Computed values

compound	space group	case	functional	remark	result
hydroxylated m-HfO2(-111) with terminal and bridging OH coverages of 2.3 and 2.3 nm⁻²	-	C atom (in C10H24MoN3; bonded to 3 H and C; 2.3 Å above the adsorbate-free surface's top heavy atom; one of 3 alike) of the adsorbed product of the step O-H* + Mo(NtBu)2(NMe2)2 → O-Mo(NtBu)2(NMe2)* + HNMe2, coverage 0.76 per nm²	PBEsol ΔSCF on r2SCAN+rVV10 geometries	not checked against measurements; the product may have lower forms	core-level C 1s binding-energy shift (relative to C bonded to 3 H and C in gaseous Mo(NtBu)2(NMe2)2) -0.49 eV
clean Ru(0001) surface	-	H2O adsorbed on a full inhibitor layer of aniline (bound by aniline → C6H6N* + ½ H2; 1.9 per nm²), 1.57 nm² cell	transition-state theory on r2SCAN+rVV10	this method missed its lab check on layers' densities and losses	Arrhenius desorption activation energy of the intact molecule at 250 °C 0.91 eV; lg(A/s⁻¹) for desorption of the undissociated molecule, T = 250 °C 16.8; log10 of the rate coefficient for molecular desorption in s⁻¹ at 150 °C 6.0; log10 of the rate coefficient for molecular desorption in s⁻¹ at 250 °C 8.1; log10 of the rate coefficient for molecular desorption in s⁻¹ at 350 °C 9.5; log10 of the rate coefficient for molecular desorption in s⁻¹ at 450 °C 10.5
amorphous Ga-Zn oxide (Ga:Zn = 1:5)	-	O atom (bonded to 1 Ga and 2 Zn; 2.16 Å from the defect) at interstitial H (charge +1; as a hydroxyl; nearest metals Zn at 2.4 Å, Zn at 2.5 Å, Zn at 2.5 Å, Zn at 2.6 Å and Zn at 2.6 Å)	HSE06 on r2SCAN geometries	such values missed their lab check; a learned potential made the glass	oxygen-17 quadrupolar coupling C_Q 5.42 MHz
amorphous InGaO_x (In/Ga = 1/1)	-	H on metal at an O vacancy holding one H (charge +1)	r²SCAN	such values missed their lab check, which had only other elements; a learned potential made the glass; some sites include a lasting rearrangement of the glass	arithmetic mean of the ²H C_Q magnitudes at 12 sites 0.066 MHz; lower end of the range of ²H C_Q magnitudes at 12 sites 0.038 MHz; unsigned quadrupolar coupling C_Q of the ²H nucleus, greatest value among 12 sites 0.082 MHz; 1σ variation over 12 sites in the unsigned ²H NMR quadrupolar coupling C_Q 0.015 MHz; size of the quadrupole coupling C_Q of ²H (mean over the 3 sites where it's bonded to 2 In) 0.054 MHz; size of the quadrupole coupling C_Q of ²H (mean over the 7 sites where it's bonded to 1 In and 1 Ga) 0.073 MHz
missing O atom near the interface of an Al2O3 film on Al0.25Ga0.75N(0001)	-	2.9 Å into the amorphous Al2O3 from interface 2, the N face, (000-1), of Al0.25Ga0.75N against Al2O3, at a site bonded to 3 Al	HISS	one site in one model; includes a wider rearrangement of the stack; a lower structure may be missing; the same calculation in HSE06 missed its lab check	ε(+2/0) − E_VBM, Al0.25Ga0.75N 2.38 eV
gas-phase reaction VCl3(hmds) → VCl3 + hmds	-	hmds: bis(trimethylsilyl)amido	r2SCAN-D4//PBE0-D3(BJ)	not checked against measurements	bond dissociation enthalpy at 298 K 323.5 kJ mol⁻¹
initially clean Al(110) after adsorption of 13.3 O atoms per nm²	-	removal of one surface atom as Al(g), 0.90 nm² cell	RPBE//r2SCAN+rVV10	not checked against measurements; a rebuilt layer, which a real surface needn't reach; an upper bound	lowest-energy removal cost among the sites examined, any ligands taken off the surface 3.94 eV
water-solvated [Cu(C4H4O4)(H2O)5] complex	-	octahedral, doublet, ligand bound by 1 carboxyl O; ligand, in any protonation state: succinate	ωB97M-V/SMD//B3LYP-D4 with 12 explicit outer waters	-	net IAO charge on the outer-sphere waters 0.09 e
amorphous InZnO_x (In/Zn = 2/1)	-	O atom (bonded to 3 In; 3.10 Å from the defect) at an O vacancy holding one H (charge -1; as H on metal; the missing O was bonded to 3 In and 1 Zn; nearest metals In at 1.8 Å, In at 2.0 Å, Zn at 2.1 Å, In at 3.2 Å and In at 3.4 Å)	HSE06 on r2SCAN geometries	such values missed their lab check; a learned potential made the glass; it may ionize in a larger cell; metals trap two of the electrons, and in HSE06 such forms are almost never as stable as charge +1; includes a lasting rearrangement of the glass	oxygen-17 quadrupolar coupling C_Q 5.66 MHz
clean NiAl(110)	-	reaction Hf(NMe2)4 → C8H23HfN4* + H* (by C-H scission; Hf(NMe2)4 = tetrakis(dimethylamido)hafnium), 0.92 nm² cell, gas at 10 Pa	transition-state theory on r2SCAN+rVV10	this method missed its lab check on sticking probabilities; assumes that the H is carried off; crowded by its periodic images; with estimated vibrations	log10 of the site-normalized net reaction rate in s⁻¹ at 150 °C, with competing channels neglected 3.5; log10 of the site-normalized net reaction rate in s⁻¹ at 250 °C, with competing channels neglected 4.1; log10 of the site-normalized net reaction rate in s⁻¹ at 350 °C, with competing channels neglected 4.0; log10 of the site-normalized net reaction rate in s⁻¹ at 450 °C, with competing channels neglected 3.8
reconstructed, initially clean β-Ga2O3(010) surface with 7.3 adsorbed H atoms per nm²	-	1.37 nm² cell	r2SCAN+rVV10	a rebuilt layer, which a real surface needn't reach	Q_Bader (mean, before modification) of surface O that ends up bonded to 1 added H -1.23 e; post-modification mean Bader charge of surface O bound to 1 added H -1.27 e; starting mean length of the surviving O–Ga back bonds at surface O to which 1 added H will be bonded 1.863 Å; average backbond length to Ga after the modification for surface O bound to 1 of the added H (intact backbonds only) 1.933 Å
bare NiSi(010), in the setting Pnma, whose b is the shortest axis	-	F atom (bonded to W, and to Ni of the surface) of intact adsorbed WF6, coverage 0.89 per nm²	RPBE ΔSCF on r2SCAN+rVV10 geometries	not checked against measurements; the thin slab distorts; the surface is metastable, as it has a lower form; partly dissociated, with a bond stretched by over 18%; at best metastable, as a reacted form is lower	F 1s XPS chemical shift referenced to F bonded to W in the free WF6 molecule after addition of the adsorbate-free surface's work function -3.96 eV
Si (silicon)	-	In–vacancy pair, charge -1, spin 1, about D3d symmetry, nucleus: Si with 3 Si at 2.35 to 2.39 Å and 1 In at 2.83 Å, with the most spin, mean of 6 alike	PBEsol on HSE06 geometries	the isotropic part lacks core polarization	²⁹Si isotropic hyperfine coupling constant -78.2 MHz; silicon-29 dipolar hyperfine coupling constant (A∥ − A_iso)/2 -8.00 MHz
ScGe2 (scandium digermanide)	Cmcm, no. 63	-	LAK	not checked against measurements	ρ₀λ product along a (constant mean free path approximation) 12.9 ×10⁻¹⁶ Ω m²; ρ₀λ product along b (constant mean free path approximation) 19.3 ×10⁻¹⁶ Ω m²; resistivity–mean free path product for transport along c, constant-λ approximation 9.74 ×10⁻¹⁶ Ω m²; direction-averaged ρ₀λ product (constant mean free path approximation) 12.9 ×10⁻¹⁶ Ω m²
non-crystalline Al2SiO5	-	one N2 molecule, at one cell's lowest site, centred 2.49 Å from the nearest atom of the undisturbed glass, closest contact N to O 2.60 Å, at rest	r2SCAN+rVV10	a learned potential made the glass; bonds of the glass change; counted from a lower form of the glass	rigid-host harmonic ω_max of the guest 2460 cm-1; 2nd highest harmonic frequency of the guest (host atoms fixed) 300 cm-1; 3rd highest guest harmonic frequency in the frozen-host approximation 240 cm-1; ω_harm of the guest (4th highest mode, fixed host) 200 cm-1; ω_harm of the guest (5th highest mode, fixed host) 160 cm-1; ω_harm of the guest (6th highest mode, fixed host) 110 cm-1
F/α-Al2O3(0001) (bare surface)	-	coverage 0.73 per nm²	r2SCAN+rVV10	the gap nearly closes, so it's sensitive to the cell and method	net charge of the adsorbed species by Bader partitioning -0.88 e; vacuum energy level shift on adsorption 0.60 eV; absolute net spin population of the adsorbate from Hirshfeld analysis 0.01 μB